Computed values

| formula | space group | case | functional | result |
|---|---|---|---|---|
| hexagonal Ti2ScB6 | P6/mmm, no. 191 | spin-orbit: if heavy | r2SCAN | line resistivity at 8 nm linewidth and 300 K (square cross-section, r2SCAN with any spin-orbit coupling correction) 22.6 μΩ·cm |
| orthorhombic GaNbSi | Fdd2, no. 43 | spin-orbit: if heavy | r2SCAN | line resistivity at 8 nm linewidth and 300 K (square cross-section, r2SCAN with any spin-orbit coupling correction) 36.1 μΩ·cm |
| Ti2AlC MAX phase | P63/mmc | spin-orbit: if heavy | r2SCAN | line resistivity at 8 nm linewidth and 300 K (square cross-section, r2SCAN with any spin-orbit coupling correction) 16.9 μΩ·cm |
| hexagonal MgSc2B6 | P6/mmm, no. 191 | spin-orbit: if heavy | r2SCAN | line resistivity at 8 nm linewidth and 300 K (square cross-section, r2SCAN with any spin-orbit coupling correction) 16.0 μΩ·cm |
| Li2Pd2Be7B | R3m | spin-orbit: if heavy | r2SCAN | line resistivity at 8 nm linewidth and 300 K (square cross-section, r2SCAN with any spin-orbit coupling correction) 36.3 μΩ·cm |
| rhombohedral InTi2C | R-3m, no. 166 | spin-orbit: if heavy | r2SCAN | line resistivity at 8 nm linewidth and 300 K (square cross-section, r2SCAN with any spin-orbit coupling correction) 20.7 μΩ·cm |
| orthorhombic Ag3Li4Se | Cmcm, no. 63 | spin-orbit: if heavy | r2SCAN | line resistivity at 8 nm linewidth and 300 K (square cross-section, r2SCAN with any spin-orbit coupling correction) 17.7 μΩ·cm |
| cubic RuMoV2 | Fm-3m, no. 225 | spin-orbit: if heavy | r2SCAN | line resistivity at 8 nm linewidth and 300 K (square cross-section, r2SCAN with any spin-orbit coupling correction) 34.7 μΩ·cm |
| hexagonal ZnRu2B | P-6m2, no. 187 | spin-orbit: if heavy | r2SCAN | line resistivity at 8 nm linewidth and 300 K (square cross-section, r2SCAN with any spin-orbit coupling correction) 17.8 μΩ·cm |
| hexagonal Be4Zr3Se | P-6m2, no. 187 | spin-orbit: if heavy | r2SCAN | line resistivity at 8 nm linewidth and 300 K (square cross-section, r2SCAN with any spin-orbit coupling correction) 44.4 μΩ·cm |
| trigonal GaNiLi | P-3m1, no. 164 | spin-orbit: if heavy | r2SCAN | line resistivity at 8 nm linewidth and 300 K (square cross-section, r2SCAN with any spin-orbit coupling correction) 17.3 μΩ·cm |
| orthorhombic Al5GaY2 | Cmcm, no. 63 | spin-orbit: if heavy | r2SCAN | line resistivity at 8 nm linewidth and 300 K (square cross-section, r2SCAN with any spin-orbit coupling correction) 31.4 μΩ·cm |
| orthorhombic YB2C2 | Pbam, no. 55 | - | r2SCAN | line resistivity at 8 nm linewidth and 300 K (square cross-section, r2SCAN with any spin-orbit coupling correction) 28.0 μΩ·cm; r2SCAN Drude scattering time τ of electrons at 300 K, including any SOC correction 15.5 fs; Ziman resistivity ρ_e-ph at T = 77 K (r²SCAN plus SOC correction, if any) 1.41 μΩ·cm; unscreened free-carrier plasma energy (r2SCAN meta-GGA, any SOC correction included) 4.29 eV; phonon-limited TCR at 300 K (r2SCAN, including any SOC correction) 0.493 % per K; ρ_max/ρ_min over directions (r2SCAN, SOC-corrected where applicable) 1.44 |
| hexagonal Zr3O | P6322, no. 182 | - | r2SCAN | line resistivity at 8 nm linewidth and 300 K (square cross-section, r2SCAN with any spin-orbit coupling correction) 72.5 μΩ·cm; r2SCAN Drude scattering time τ of electrons at 300 K, including any SOC correction 7.3 fs; electron-phonon resistivity at 77 K in the Ziman approximation 16.84 μΩ·cm; unscreened free-carrier plasma energy (r2SCAN meta-GGA, any SOC correction included) 2.44 eV; phonon-limited TCR at 300 K (r2SCAN, including any SOC correction) 0.369 % per K; ρ_max/ρ_min over directions (r2SCAN, SOC-corrected where applicable) 2.72 |
| tetragonal CaNaB4C4 | I422, no. 97 | spin-orbit: if heavy | r2SCAN | line resistivity at 8 nm linewidth and 300 K (square cross-section, r2SCAN with any spin-orbit coupling correction) 42.6 μΩ·cm |
| C49 zirconium disilicide | - | spin-orbit: if heavy | r2SCAN | line resistivity at 8 nm linewidth and 300 K (square cross-section, r2SCAN with any spin-orbit coupling correction) 32.6 μΩ·cm |
| hexagonal Ti2GeN | P63/mmc, no. 194 | - | r2SCAN | line resistivity at 8 nm linewidth and 300 K (square cross-section, r2SCAN with any spin-orbit coupling correction) 22.9 μΩ·cm; r2SCAN Drude scattering time τ of electrons at 300 K, including any SOC correction 9.4 fs; Ziman resistivity ρ_e-ph at T = 77 K (r²SCAN plus SOC correction, if any) 2.03 μΩ·cm; unscreened free-carrier plasma energy (r2SCAN meta-GGA, any SOC correction included) 5.20 eV; phonon-limited TCR at 300 K 0.416 % per K; ρ_max/ρ_min over directions (r2SCAN, SOC-corrected where applicable) 2.73 |
| hexagonal Zr3AlN2 | P63/mmc, no. 194 | - | r2SCAN | line resistivity at 8 nm linewidth and 300 K (square cross-section, r2SCAN with any spin-orbit coupling correction) 83.6 μΩ·cm; r2SCAN Drude scattering time τ of electrons at 300 K, including any SOC correction 10.3 fs; Ziman resistivity ρ_e-ph at T = 77 K (r²SCAN plus SOC correction, if any) 6.22 μΩ·cm; ħω_p (r²SCAN) 2.72 eV; phonon-limited TCR at 300 K (r2SCAN, including any SOC correction) 0.419 % per K; ρ_max/ρ_min over directions (r2SCAN, SOC-corrected where applicable) 1.14 |
| C54 titanium digermanide | - | spin-orbit: if heavy | r2SCAN | line resistivity at 8 nm linewidth and 300 K (square cross-section, r2SCAN with any spin-orbit coupling correction) 28.2 μΩ·cm |
| Mg3Al3B10O | R3m | spin-orbit: if heavy | r2SCAN | line resistivity at 8 nm linewidth and 300 K (square cross-section, r2SCAN with any spin-orbit coupling correction) 7.7 μΩ·cm |
| SrC3Cl | P21/m | spin-orbit: if heavy | r2SCAN | line resistivity at 8 nm linewidth and 300 K (square cross-section, r2SCAN with any spin-orbit coupling correction) 23.7 μΩ·cm |
| trigonal GaMg4B4N | P-3m1, no. 164 | spin-orbit: if heavy | r2SCAN | line resistivity at 8 nm linewidth and 300 K (square cross-section, r2SCAN with any spin-orbit coupling correction) 38.0 μΩ·cm |
| rhombohedral Zn12Cu3Mg2Sr2 | R-3m, no. 166 | spin-orbit: if heavy | r2SCAN | line resistivity at 8 nm linewidth and 300 K (square cross-section, r2SCAN with any spin-orbit coupling correction) 31.7 μΩ·cm |
| YCu4Zn | P-6m2 | spin-orbit: if heavy | r2SCAN | line resistivity at 8 nm linewidth and 300 K (square cross-section, r2SCAN with any spin-orbit coupling correction) 18.1 μΩ·cm |